Calculated properties

r²SCAN+U run on LaMnTeO6 (C2/c, no. 15) finished: Curie temperature = 4.0 K, mean-field ordering temperature = 6.4 K, TCW = 6.4 K, energy span of the magnon dispersion = 1.5 meV, spin wave stiffness D = 3.1 meV Å², micromagnetic exchange stiffness = 0.04 pJ/m
DFT (r2SCAN) run on Pt3Sb (Cmmm, no. 65) finished: minimum Pt–Pt interatomic distance = 2.73 Å, minimum platinum–antimony bond distance d_min = 2.73 Å
DFT (r2SCAN) run on Tb3Si2S8I (C2/c, no. 15) finished: elastic tensor component C11 = 87.2 GPa, elastic tensor component C12 = 41.8 GPa, elastic tensor component C13 = 33.6 GPa, elastic tensor component C22 = 83.9 GPa, elastic tensor component C23 = 50.7 GPa, elastic tensor component C33 = 112 GPa
DFT (r2SCAN) run on Zr2NiGe2 (C2/m, no. 12) finished: ρ × λ (worst axis) = 25.1 ×10⁻¹⁶ Ω m²
r²SCAN+U run on Na3Ag3CuF8 (C2/m, no. 12) finished: number of 4d electrons per silver atom in filled states = 9.9, centroid of the occupied Ag 4d PDOS (E_VBM = 0) = -1.17 eV, number of 3d electrons per copper atom in filled states = 9.1, centroid of the occupied Cu 3d PDOS (E_VBM = 0) = -3.72 eV, number of 2p electrons per fluorine atom in filled states = 5.7, centroid of the occupied F 2p PDOS (E_VBM = 0) = -3.63 eV
r²SCAN+rVV10 run on C11H9CeN2O7 (P-1, no. 2) finished: valence band effective density of states Nv at 300 K = 2.3e+21 per cm³, energy separation to the next valence band of the same spin = 0.00 eV, magnitude of the VBM offset between spin channels = 2.60 eV
DFT (r2SCAN) run on Cr6GaSi (Pm-3, no. 200) finished: elastic tensor component C11 = 261 GPa, elastic tensor component C12 = 10.2 GPa, elastic tensor component C44 = 115 GPa
DFT (r2SCAN) run on 27H-silicon carbide (P3m1, no. 156) finished: r2SCAN Eg w/o SOC = 2.33 eV [experimental value: SiC (4H, P63mc): band gap 3.26 eV (indirect)]
DFT (r2SCAN) run on Mg2FeGe2 (C2/m, no. 12) finished: magnetization M = 0.00 μB per atom
DFT (r2SCAN) run on LaRh2Cu3 (P6/mmm) finished: ⟨V_Bader⟩(La) = 20.0 Å³, ⟨V_Bader⟩(Rh) = 17.2 Å³, ⟨V_Bader⟩(Cu) = 13.8 Å³
r²SCAN+U run on Sr2YFeO5 (Cmc21, no. 36) finished: hydrostatic pressure coefficient of the energy gap = -16.1 meV/GPa, calculated band-gap deformation potential dE_g/d ln V = 1.50 eV, calculated dE_g^dir/d ln V = 1.50 eV, d ln μ/d ln V of the magnetic moment μ = 0.04, bulk modulus = 92.8 GPa
DFT (r2SCAN) run on Y4ScCu5 (P4/mmm) finished: average net Bader charge per Y atom = 1.50 e, average net Bader charge per Sc atom = 1.49 e, average net Bader charge per Cu atom = -1.50 e